DFT results

Calculations on an anatase-phase TiO2/SnO2 superlattice with (001) interfaces (alternating 2 and 1 cation planes, zero stress) with HSE06 on r2SCAN+rVV10 geometries (remark: not checked against measurements) yield an energy relative to 0.667 anatase TiO2 + 0.333 rutile SnO2 of 151.0 meV per formula unit.